Computed values

crystal; case; theory; shortest Br(adsorbate)-Ru(surface) bond length [Å]
atomic Br adsorbed on Ru(0001), with a quarter layer of O in hcp hollows (2×2); coverage 0.99 per nm²; RPBE; 2.65
atomic bromine on the bare RuAl(110) surface; coverage 1.00 per nm²; r²SCAN+rVV10; 2.55